Computed values

Ti(CH3O)2F2 + CH3OH → Ti(CH3O)3F + HF (gas-phase protonolysis) by transition-state theory with Eckart tunneling on ωB97M-V//ωB97X-D3(BJ) (remark: this method missed its lab check on rates) → decadic logarithm of the fraction of reactive collisions in the infinite-pressure limit at 100 °C -8.8, decadic logarithm of the fraction of reactive collisions in the infinite-pressure limit at 200 °C -8.2, decadic logarithm of the fraction of reactive collisions in the infinite-pressure limit at 300 °C -7.7, decadic logarithm of the fraction of reactive collisions in the infinite-pressure limit at 400 °C -7.4
aqueous conversion of [Zn(C3H4N2)2(OH)(H2O)2]⁺ (trigonal bipyramidal, singlet, ligand bound by 2 ring N, protonated at ring N ×2) to [Zn(C3H4N2)2(OH)(H2O)3]⁺ (octahedral, singlet, ligand bound by 2 ring N, protonated at ring N ×2), balanced by liquid water; ligand, in any protonation state: pyrazole by ωB97M-V/SMD//B3LYP-D4 with 12 explicit outer waters and a learned potential's vibrations (remark: not checked against measurements; unsure by about 10 kJ/mol) → ΔG° at 25 °C 15.0 kJ/mol
first transition state in the aqueous cleavage of the Ti-N bond of Ti(OOH)(OH)2-NHTi(OH)3 (a cluster model of titanium nitride in peroxide) by HCl, 3 further explicit waters, etchant at 1 mol/L, its parts already together, a path on which the metal first binds the new group; at this point: Ti-Cl forms by ωB97M-V/SMD//B3LYP-D4 → bond order (Wiberg) of the Ti–N linkage to the departing fragment 0.61, WBI(Ti–Cl, forming) 0.20
an O vacancy with added 2 H near the interface of Al2O3 on GaN(0001), 4.8 Å into the amorphous Al2O3 from interface 1, the Ga face, (0001), of GaN against Al2O3 by r²SCAN (remark: one site in one model; a lower state of another sort isn't counted; a lower structure may be missing; includes a wider rearrangement of the stack; not checked against measurements) → binding energy (positive if bound) relative to 2 separate atoms of interstitial H 5.1 Å into the amorphous Al2O3 (Fermi level at mid-gap of GaN) -0.47 eV
β-Si3N4 [P6_3/m], Rh substitutional on Si (RhSi), charge 0, spin 1/2, about Cs symmetry, nucleus: N with 2 Si at 1.69 to 1.71 Å and 1 Rh at 1.95 Å, 1.95 Å from the atom with the most spin, mean of 2 alike by PBEsol on HSE06 geometries → isotropic part of the nitrogen-14 hyperfine tensor 5.68 MHz, dipolar hyperfine coupling T of ¹⁴N (A∥ = A_iso + 2T) 4.90 MHz, CQ(¹⁴N) -2.49 MHz, spin density integrated over the atom's Voronoi cell 0.091 electrons
TiN [Fm-3m], Y substitutional on Ti (YTi), chemical-potential range limited by precipitation of the pure elements or by vacancies forming spontaneously, without other compounds as competing phases by RPBE on r2SCAN geometries (remark: not checked against measurements) → Y impurity formation energy in the Ti-rich limit, referenced to bulk Y 0.43 eV, Y impurity formation energy in the N-rich limit, referenced to bulk Y -1.33 eV
Si vacancy with added 2 H near the interface of pseudomorphic Si0.75Ge0.25 on Si(001), d_int = 3.4 Å (in Si0.75Ge0.25, from interface #1) by TASK (remark: one site in one model; one charge is only metastable; the same calculation in HSE06 missed its lab check) → thermodynamic charge transition level ε(-1/-2) referenced to the Si0.75Ge0.25 valence band maximum 1.07 eV
CH3CH2O adsorbed on Ru(0001) precovered with 1.3 dmbd per nm², 1.59 nm² cell, dmbd: 2,3-dimethylbutadiene by RPBE//rev-vdW-DF2 (remark: the same calculation in rev-vdW-DF2 missed its lab check on clean surfaces) → formation energy E_f with respect to gaseous CH4, H2O and H2 2.04 eV